Computed values

When the SiON wet-etch step in which H$_{3}$PO$_{4}$ and H$_{3}$O⁺ jointly cleave the Si-O bond of the model cluster Si(NH$_{2}$)$_{2}$(OH)-OSiH$_{3}$ in water (extra explicit H2O: 3, etchant: 1 mol/L, preassociated, mechanism: associative) is calculated with ωB97M-V/SMD//B3LYP-D4 (remark: this method missed its lab check), the free energy of adduct intermediate IM3 with respect to the isolated reactants at 25 °C is -17.2 kJ/mol, the free energy of the adduct INT4 relative to the isolated reactants at 25 °C is -80.9 kJ/mol, the Gibbs energy of the fifth transition state relative to the separated reactants (Si-O forms, 25 °C) is -51.8 kJ/mol, the Gibbs energy change from the separated reactants to the fifth intermediate (adduct) at 25 °C is -76.0 kJ/mol, the free energy of the sixth intermediate, an adduct, with respect to the isolated reactants at 25 °C is -73.3 kJ/mol and the Gibbs free energy of intermediate 7 (adduct) relative to the separated reactants at 25 °C is -59.7 kJ/mol.
When the aqueous cleavage of the In-O bond of In(OH)2(H2O)-OSi(OH)3 (a cluster model of a silicate of In) by H2O2 (keeping its O-O bond) (3 further explicit waters, etchant at 1 mol/L, a path on which the metal first binds the new group) is calculated with ωB97M-V/SMD//B3LYP-D4 (remark: this method missed its lab check; includes the metal's uptake of water; the metal may hold too few waters; forms with a further bridge, which can be much lower, were left out), the third-intermediate free energy relative to infinitely separated reactants (non-water ligand added to the metal, bond still intact, T = 25 °C) is -7.0 kJ/mol and the Gibbs free energy change from the separated reactants to the product complex at 25 °C is -13.5 kJ/mol.
When HF$_{2}$⁻ attack on a SiF$_{3}$-N(CH$_{3}$)SiH$_{3}$ cluster representing SiCN with Si–N bond rupture in aqueous medium (plus 3 explicit H2O, etchant conc. 1 M, proceeding associatively) is calculated with ωB97M-V/SMD//B3LYP-D4 (remark: this method missed its lab check), the free energy of adduct intermediate IM3 with respect to the isolated reactants at 25 °C is -60.0 kJ/mol, the Gibbs energy ΔG of the fourth TS (silicon–nitrogen bond cleavage and hydrogen transfer) relative to the separate reactants at 25 °C is -35.2 kJ/mol and the Gibbs free energy change from the separated reactants to the product complex at 25 °C is -64.4 kJ/mol.
When the aqueous cleavage of the Si-O bond of Si(OH)2F-OSi(OH)3 (a cluster model of SiO2) by acid hydrolysis with H3O⁺ (1 further explicit water, etchant at 1 mol/L, associative path) is calculated with ωB97M-V/SMD//B3LYP-D4 (remark: this method missed its lab check; with so few waters the separated reactants lie too high, so the etchant seems too reactive), the free energy of adduct intermediate IM3 with respect to the isolated reactants at 25 °C is 86.5 kJ/mol and the Gibbs free energy change from the separated reactants to the product complex at 25 °C is 51.1 kJ/mol.
We ran PBE0-D3(BJ)/SMD//B3LYP-D4 on HF$_{2}$⁻/NH$_{4}$⁺ attack on the Si–O bond of Si(NH$_{2}$)$_{2}$(OH)–OSiH$_{3}$ (SiON cluster model) in water (extra explicit H2O: 3, etchant: 1 mol/L, preassociated, mechanism: associative) (remark: this method missed its lab check) and found that its free energy of adduct intermediate IM3 with respect to the isolated reactants at 25 °C is -60.6 kJ/mol, its fourth transition-state free energy with respect to infinitely separated reactants (silicon–oxygen bond cleavage, 25 °C) is 20.4 kJ/mol and its Gibbs free energy change from the separated reactants to the product complex at 25 °C is 0.5 kJ/mol.